HSE06 run on Fe3Pt4Ni2 (C2/m), (001) facet, thickness t = 7.6 Å finished: magnetic moment = 1.54 μ_B/atom
optB88-vdW run on Fe2Ni7 (P-31m), (0001) surface, 6.0 Å film finished: magnetic moment = 1.13 μ_B/atom
r2SCAN run on Fe2Pd8Sb (C2/m), (100) facet, thickness t = 6.7 Å finished: magnetic moment = 0.80 μ_B/atom
r2SCAN run on Hf2CoN2 (I4/mmm), (001) facet, thickness t = 5.8 Å finished: magnetic moment = 0.18 μ_B/atom
r2SCAN run on Co3Pt (I4/mmm), (100) facet, thickness t = 5.4 Å finished: magnetic moment = 1.59 μ_B/atom
PBEsol run on Fe3Ni4 (Immm), (010) facet, thickness t = 8.8 Å finished: magnetic moment = 1.52 μ_B/atom
HSE06 run on orthorhombic LuFeO3 (Pnma), (100) surface, 11.0 Å film finished: magnetic moment = 1.00 μ_B/atom
LDA run on FePt2Au (P4/mmm), (110) surface, 7.8 Å film finished: magnetic moment = 0.93 μ_B/atom
SOGGA run on GdPd2Ga2Si (Cmmm) finished: magnetic moment = 1.17 μ_B/atom
PBEsol run on Tb2O2Te (I4/mmm), (101) facet, thickness t = 7.4 Å finished: magnetic moment = 2.40 μ_B/atom
r2SCAN run on Rh6NiAl5 (Cmmm), (010) surface, 12.6 Å film finished: magnetic moment = 0.16 μ_B/atom
r2SCAN run on Co2Ni2GeSi3 (Fmm2), (110) facet, thickness t = 8.8 Å finished: magnetic moment = 0.19 μ_B/atom
vdW-DF-C09 run on BaCaIr2O8 (C2) finished: magnetic moment = 0.17 μ_B/atom
HSE06 run on infinite-layer PrNiO2 (remark: doubtful) finished: magnetic moment = 0.26 μ_B/atom
PBEsol run on Rb2Co2NiS4 (Fmmm), (110) facet, thickness t = 4.9 Å finished: magnetic moment = 0.44 μ_B/atom
r2SCAN run on CsCl-type NiMn finished: magnetic moment = 2.39 μ_B/atom
HSE06 run on CoNiCu2 (R-3m) (remark: doubtful: the cells may be in different spin or electronic states, so their differences needn't come from the stated change) finished: magnetic moment = 0.70 μ_B/atom
HSE06 run on MnTa2F12 (P-1), sheet, 1 layer finished: magnetic moment = 0.33 μ_B/atom
LDA run on Rh3Ni4 (I4/mmm) finished: magnetic moment = 0.32 μ_B/atom
HSE06 run on Y2RuFe3 (P6_3/mmc), (10-10) facet, thickness t = 13.1 Å finished: magnetic moment = 1.26 μ_B/atom
HSE06 run on VAlO3 (P21/m), (110) surface, 10.4 Å film (remark: not the ground state) finished: magnetic moment = 0.40 μ_B/atom
HSE06 run on IrNiO4, thin (010)-oriented layer, t_film ≈ 12 Å, surface ∥ parent {110}_tet finished: magnetic moment = 0.23 μ_B/atom
r2SCAN run on Sr2CuCrO3S (P4/nmm), (100) facet, thickness t = 3.9 Å finished: magnetic moment = 0.38 μ_B/atom
TASK run on Hf2Ir2Co2ZnIn (P-4m2) finished: magnetic moment = 0.17 μ_B/atom